Calculated properties

[r2SCAN+rVV10 with independent particles and HSE06's gap, at long wavelengths] Cd₃MgSe₄ in P-43m, gap: HSE06, wavelength: 589, thickness: 500: zero-frequency IPA refractive index n(0) = 2.37, long-wavelength birefringence in the independent-particle approximation = 0.000
[r2SCAN with independent particles and HSE06's gap, at long wavelengths] As₃Mg₂PSi₂ in C2, gap: HSE06, wavelength: 589, thickness: 500: zero-frequency IPA refractive index n(0) = 2.89, long-wavelength birefringence in the independent-particle approximation = 0.032
[r2SCAN+U with independent particles and r2SCAN+U's gap, at long wavelengths] Ca₁₂Fe₈O₄₈Si₄TiZr₇ in P-1, gap: own, wavelength: 589, thickness: 500: zero-frequency IPA refractive index n(0) = 2.02, long-wavelength birefringence in the independent-particle approximation = 0.015
[r2SCAN with independent particles and HSE06's gap, at long wavelengths] InPSZn in R3m, gap: HSE06, wavelength: 589, thickness: 500: zero-frequency IPA refractive index n(0) = 2.64, long-wavelength birefringence in the independent-particle approximation = 0.031
[r2SCAN with independent particles and HSE06's gap, at long wavelengths] defect chalcopyrite Ga₂MnSe₄, gap: HSE06, wavelength: 589, thickness: 500: zero-frequency IPA refractive index n(0) = 2.51, long-wavelength birefringence in the independent-particle approximation = 0.010